First-principles data

Ag2NiGaF8 (space group Cmmm, no. 65), (010) surface, 11.1 Å slab by hybrid DFT (HSE06) => magnetic moment per atom 0.08 μ_B/atom
MnAuZn2 (space group I-4m2) by vdW-DF2 => magnetic moment per atom 0.91 μ_B/atom
Ca2VO4 (space group Pbam, no. 55), (010) surface, 13.7 Å slab by TASK => magnetic moment per atom 0.14 μ_B/atom
double perovskite Sr2CeIrO6 by hybrid DFT (HSE06) => magnetic moment per atom 0.10 μ_B/atom
ScTiIr, (001) thin film, approximately 8 Å thick, indexed in the ordered unit cell, with Y on the outermost Sc sites by hybrid DFT (HSE06) => magnetic moment per atom 0.20 μ_B/atom
WFe2Ni (space group I-4m2), (100) surface, 3.6 Å film by HSEsol => magnetic moment per atom 1.34 μ_B/atom
orthorhombic copper germanate (space group Pmma, no. 51) by r2SCAN+rVV10 => magnetic moment per atom 0.20 μ_B/atom
FeCo6Ga3 (space group P21/m) by DFT-PBEsol => magnetic moment per atom 0.92 μ_B/atom
Rb2MnHgCl6 (space group Fm-3m) by r2SCAN+rVV10 (remark: not the ground state) => magnetic moment per atom 0.50 μ_B/atom
CoPt2Ni (space group P4/mmm, no. 123) by rVV10+SOC => magnetic moment per atom 0.76 μ_B/atom
MnCoPt2Ni2 (space group P2/m) by DFT (r2SCAN) => magnetic moment per atom 1.34 μ_B/atom
manganese(II) nitride, (101) thin film, ca. 11 Å thick by DFT (r2SCAN) (remark: not the ground state) => magnetic moment per atom 1.97 μ_B/atom